First-principles data

## (2×2)-O_hcp/Ru(0001) at θ_O = 0.25, intact adsorbed CO, coverage 0.99 per nm²
r2SCAN on r2SCAN+rVV10 geometries results
WF after adsorption: 5.46 eV